With HSE06, we obtain for a substitutional Tc impurity at the Zn site in ZnO (lowest-energy configuration for each charge state) (remark: the spin is unsure; not checked against measurements) a lowest of the three principal elastic dipole components, charge +2, Fermi level pinned to the VBM (positive = lattice dilation) of 6.2 eV, a P2 (principal elastic dipole components ordered P1 ≤ P2 ≤ P3, positive = expansive), q = +2, EF = E_VBM of 11.4 eV and a largest eigenvalue of the defect force-dipole tensor at charge +2, with the Fermi level at the valence band edge (positive when the defect expands the lattice) of 12.1 eV.
Calculations on the Al-B pair (Al_Si–B_Si) in beta-Si3N4 (minimum-energy configuration at every charge state) with HSE06 (remark: the supercell may bias an open shell's anisotropy; not checked against measurements) yield a lowest of the three principal elastic dipole components, charge -1, Fermi level pinned to the VBM (positive = lattice dilation) of -5.8 eV, a P2 (principal elastic dipole components ordered P1 ≤ P2 ≤ P3, positive = expansive), q = -1, EF = E_VBM of -4.2 eV and a largest eigenvalue of the defect force-dipole tensor at charge -1, with the Fermi level at the valence band edge (positive when the defect expands the lattice) of -0.8 eV.
With DD-r2SCAN, we obtain for the Hf-O pair (Hf_In–O_i) in bixbyite In2O3 [Ia-3, cubic] (minimum-energy configuration at every charge state) (remark: not checked against measurements) a lowest of the three principal elastic dipole components, charge +1, Fermi level pinned to the VBM (positive = lattice dilation) of 5.2 eV, a P2 (principal elastic dipole components ordered P1 ≤ P2 ≤ P3, positive = expansive), q = +1, EF = E_VBM of 6.7 eV and a largest eigenvalue of the defect force-dipole tensor at charge +1, with the Fermi level at the valence band edge (positive when the defect expands the lattice) of 10.9 eV.
Calculations on the In-Ga pair (In_Ga–Ga_i) in wurtzite GaN (minimum-energy configuration at every charge state) with DD-r2SCAN (remark: not checked against measurements) yield a lowest of the three principal elastic dipole components, charge +1, Fermi level pinned to the VBM (positive = lattice dilation) of 23.3 eV, a P2 (principal elastic dipole components ordered P1 ≤ P2 ≤ P3, positive = expansive), q = +1, EF = E_VBM of 31.6 eV and a largest eigenvalue of the defect force-dipole tensor at charge +1, with the Fermi level at the valence band edge (positive when the defect expands the lattice) of 47.6 eV.
Calculations on interstitial S in α-quartz GeO2 [P3121] (in the lowest form on its migration path) with PBEsol (remark: a rival form or path lies close; not checked against measurements) yield a lowest principal value of the force dipole tensor at defect charge q = 0 (positive when it dilates the crystal) of 1.9 eV, a second-largest principal component of the elastic dipole tensor for charge state 0 (positive if the defect expands the lattice) of 4.8 eV and a P1 in the 0 charge state (elastic dipole principal values ordered P1 ≥ P2 ≥ P3, positive for dilatation of the crystal) of 8.6 eV.
Calculations on an interstitial Ge atom (Ge_i) in rhombohedral perovskite LaAlO3 (lowest-energy structure on the migration pathway) with r2SCAN (remark: rough, as the host's stress is far from linear; depends on the cell's size; a rival form or path lies close; not checked against measurements) yield a lowest principal value of the force dipole tensor at defect charge q = 0 (positive when it dilates the crystal) of 28.6 eV, a second-largest principal component of the elastic dipole tensor for charge state 0 (positive if the defect expands the lattice) of 31.8 eV and a P1 in the 0 charge state (elastic dipole principal values ordered P1 ≥ P2 ≥ P3, positive for dilatation of the crystal) of 40.3 eV.
With r2SCAN, we obtain for In on Si's site next to Te on Si's site in diamond cubic Si [Fd-3m] (in its lowest form at each charge) a lowest principal value of the force dipole tensor at defect charge q = 0 (positive when it dilates the crystal) of 9.6 eV, a second-largest principal component of the elastic dipole tensor for charge state 0 (positive if the defect expands the lattice) of 15.9 eV and a P1 in the 0 charge state (elastic dipole principal values ordered P1 ≥ P2 ≥ P3, positive for dilatation of the crystal) of 15.9 eV.
Calculations on the Sr-H pair (Sr_Hf–H_i) in HfZrO4 [Pc, monoclinic] (ordered alloy, ground-state structure in each charge state) with r2SCAN (remark: not checked against measurements) yield a lowest of the three principal elastic dipole components, charge -3, Fermi level pinned to the VBM (positive = lattice dilation) of 13.5 eV, a P2 (principal elastic dipole components ordered P1 ≤ P2 ≤ P3, positive = expansive), q = -3, EF = E_VBM of 22.0 eV and a largest eigenvalue of the defect force-dipole tensor at charge -3, with the Fermi level at the valence band edge (positive when the defect expands the lattice) of 35.4 eV.
Calculations on the B-Y pair (B_Al–Y_Al) in wurtzite AlN [P63mc, hexagonal] (minimum-energy configuration at every charge state) with r2SCAN (remark: not checked against measurements) yield a lowest of the three principal elastic dipole components, charge -1, Fermi level pinned to the VBM (positive = lattice dilation) of -3.1 eV, a P2 (principal elastic dipole components ordered P1 ≤ P2 ≤ P3, positive = expansive), q = -1, EF = E_VBM of 10.8 eV and a largest eigenvalue of the defect force-dipole tensor at charge -1, with the Fermi level at the valence band edge (positive when the defect expands the lattice) of 29.6 eV.
Calculations on the Sr-F pair (Sr_Hf–F_i) in monoclinic HfO2 (minimum-energy configuration at every charge state) with r2SCAN (remark: not checked against measurements) yield a lowest of the three principal elastic dipole components, charge -3, Fermi level pinned to the VBM (positive = lattice dilation) of 18.9 eV, a P2 (principal elastic dipole components ordered P1 ≤ P2 ≤ P3, positive = expansive), q = -3, EF = E_VBM of 21.6 eV and a largest eigenvalue of the defect force-dipole tensor at charge -3, with the Fermi level at the valence band edge (positive when the defect expands the lattice) of 31.3 eV.
Calculations on the Ga-vacancy pair (Ga_Al–V_O) in θ-Al2O3 (minimum-energy configuration at every charge state) with HSE06 (remark: not checked against measurements) yield a lowest of the three principal elastic dipole components, charge -2, Fermi level pinned to the VBM (positive = lattice dilation) of 10.0 eV, a P2 (principal elastic dipole components ordered P1 ≤ P2 ≤ P3, positive = expansive), q = -2, EF = E_VBM of 10.1 eV and a largest eigenvalue of the defect force-dipole tensor at charge -2, with the Fermi level at the valence band edge (positive when the defect expands the lattice) of 17.6 eV.
With DD-r2SCAN, we obtain for the Al-Si pair (Al_Si–Si_C) in 4H-SiC (minimum-energy configuration at every charge state) (remark: not checked against measurements) a lowest principal value of the force dipole tensor at defect charge q = 0 (positive when it dilates the crystal) of 13.9 eV, a second-largest principal component of the elastic dipole tensor for charge state 0 (positive if the defect expands the lattice) of 30.6 eV and a P1 in the 0 charge state (elastic dipole principal values ordered P1 ≥ P2 ≥ P3, positive for dilatation of the crystal) of 30.6 eV.
With r2SCAN, we obtain for the N-Sn pair (N_C–Sn_C) in C [Fd-3m, cubic] (minimum-energy configuration at every charge state) a lowest of the three principal elastic dipole components, charge -1, Fermi level pinned to the VBM (positive = lattice dilation) of 28.5 eV, a P2 (principal elastic dipole components ordered P1 ≤ P2 ≤ P3, positive = expansive), q = -1, EF = E_VBM of 48.8 eV and a largest eigenvalue of the defect force-dipole tensor at charge -1, with the Fermi level at the valence band edge (positive when the defect expands the lattice) of 82.1 eV.
Calculations on a Hg substitutional (Hg_Ge) in diamond-cubic Ge [Fd-3m, cubic] (minimum-energy configuration at every charge state) with DD-r2SCAN yield a lowest of the three principal elastic dipole components, charge -1, Fermi level pinned to the VBM (positive = lattice dilation) of -0.4 eV, a P2 (principal elastic dipole components ordered P1 ≤ P2 ≤ P3, positive = expansive), q = -1, EF = E_VBM of 7.4 eV and a largest eigenvalue of the defect force-dipole tensor at charge -1, with the Fermi level at the valence band edge (positive when the defect expands the lattice) of 7.4 eV.
With DD-r2SCAN, we obtain for the Hf-O pair (Hf_Ga–O_i) in monoclinic Ga2O3 (minimum-energy configuration at every charge state) (remark: the pair may not be bound; the supercell may bias an open shell's anisotropy; not checked against measurements) a lowest of the three principal elastic dipole components, charge +2, Fermi level pinned to the VBM (positive = lattice dilation) of 15.7 eV, a P2 (principal elastic dipole components ordered P1 ≤ P2 ≤ P3, positive = expansive), q = +2, EF = E_VBM of 20.6 eV and a largest eigenvalue of the defect force-dipole tensor at charge +2, with the Fermi level at the valence band edge (positive when the defect expands the lattice) of 22.8 eV.
Calculations on the Mg-vacancy pair (Mg_Sc–V_O) in bixbyite Sc2O3 (minimum-energy configuration at every charge state) with r2SCAN (remark: not checked against measurements) yield a lowest of the three principal elastic dipole components, charge +1, Fermi level pinned to the VBM (positive = lattice dilation) of -2.8 eV, a P2 (principal elastic dipole components ordered P1 ≤ P2 ≤ P3, positive = expansive), q = +1, EF = E_VBM of -0.1 eV and a largest eigenvalue of the defect force-dipole tensor at charge +1, with the Fermi level at the valence band edge (positive when the defect expands the lattice) of 2.1 eV.
Calculations on Nb on Zr's site next to a vacancy of Zr in rock-salt ZrN [Fm-3m] (in the lowest form on its migration path) with PBEsol (remark: a rival form or path lies close; not checked against measurements) yield a lowest eigenvalue of the elastic dipole tensor (positive for lattice expansion) of -9.8 eV, a middle principal value of the elastic dipole tensor Pij (positive = expands the crystal) of -9.5 eV and a largest principal value of the elastic dipole tensor (positive for lattice expansion) of -9.5 eV.
Calculations on an interstitial Ag atom (Ag_i) in wurtzite BeO [P63mc, hexagonal] (lowest-energy structure on the migration pathway) with HSE06 (remark: a rival form or path lies close; the supercell may bias an open shell's anisotropy; not checked against measurements) yield a lowest principal value of the force dipole tensor at defect charge q = 0 (positive when it dilates the crystal) of 31.0 eV, a second-largest principal component of the elastic dipole tensor for charge state 0 (positive if the defect expands the lattice) of 31.4 eV and a P1 in the 0 charge state (elastic dipole principal values ordered P1 ≥ P2 ≥ P3, positive for dilatation of the crystal) of 42.1 eV.
Calculations on interstitial N in Cu2O [Pn-3m] (in the lowest form on its migration path) with HSE06 (remark: a rival form or path lies close; the supercell may bias an open shell's anisotropy; not checked against measurements) yield a lowest of the three principal elastic dipole components, charge +1, Fermi level pinned to the VBM (positive = lattice dilation) of 1.2 eV, a P2 (principal elastic dipole components ordered P1 ≤ P2 ≤ P3, positive = expansive), q = +1, EF = E_VBM of 1.9 eV and a largest eigenvalue of the defect force-dipole tensor at charge +1, with the Fermi level at the valence band edge (positive when the defect expands the lattice) of 4.1 eV.
With HSE06, we obtain for the P-Sn pair (P_Si–Sn_Si) in low quartz (SiO2) (minimum-energy configuration at every charge state) (remark: the supercell may bias an open shell's anisotropy; not checked against measurements) a lowest principal value of the force dipole tensor at defect charge q = 0 (positive when it dilates the crystal) of -1.6 eV, a second-largest principal component of the elastic dipole tensor for charge state 0 (positive if the defect expands the lattice) of 3.0 eV and a P1 in the 0 charge state (elastic dipole principal values ordered P1 ≥ P2 ≥ P3, positive for dilatation of the crystal) of 8.9 eV.
With HSE06, we obtain for the Al-N pair (Al_La–N_O) in hexagonal La2O3 [P-3m1, trigonal] (minimum-energy configuration at every charge state) (remark: not checked against measurements) a lowest of the three principal elastic dipole components, charge -1, Fermi level pinned to the VBM (positive = lattice dilation) of -5.8 eV, a P2 (principal elastic dipole components ordered P1 ≤ P2 ≤ P3, positive = expansive), q = -1, EF = E_VBM of -5.4 eV and a largest eigenvalue of the defect force-dipole tensor at charge -1, with the Fermi level at the valence band edge (positive when the defect expands the lattice) of 2.7 eV.
Calculations on a vanadium substitutional paired with a lattice vacancy in Ag [Fm-3m, cubic] (lowest-energy structure on the migration pathway) with RPBE (remark: a rival form or path lies close; the same calculation in PBEsol missed its lab check) yield a lowest eigenvalue of the elastic dipole tensor (positive for lattice expansion) of -2.8 eV, a middle principal value of the elastic dipole tensor Pij (positive = expands the crystal) of -2.7 eV and a largest principal value of the elastic dipole tensor (positive for lattice expansion) of -2.7 eV.
Calculations on Bi substituting for Y (Bi_Y) in bixbyite Y2O3 (minimum-energy configuration at every charge state) with r2SCAN (remark: not checked against measurements) yield a lowest of the three principal elastic dipole components, charge +2, Fermi level pinned to the VBM (positive = lattice dilation) of -2.5 eV, a P2 (principal elastic dipole components ordered P1 ≤ P2 ≤ P3, positive = expansive), q = +2, EF = E_VBM of -2.5 eV and a largest eigenvalue of the defect force-dipole tensor at charge +2, with the Fermi level at the valence band edge (positive when the defect expands the lattice) of -0.4 eV.
With DD-r2SCAN, we obtain for the Mg-Ta pair (Mg_Zr–Ta_Zr) in monoclinic ZrO2 [P21/c, monoclinic] (minimum-energy configuration at every charge state) (remark: the supercell may bias an open shell's anisotropy; not checked against measurements) a lowest of the three principal elastic dipole components, charge -2, Fermi level pinned to the VBM (positive = lattice dilation) of -8.0 eV, a P2 (principal elastic dipole components ordered P1 ≤ P2 ≤ P3, positive = expansive), q = -2, EF = E_VBM of -3.3 eV and a largest eigenvalue of the defect force-dipole tensor at charge -2, with the Fermi level at the valence band edge (positive when the defect expands the lattice) of 4.1 eV.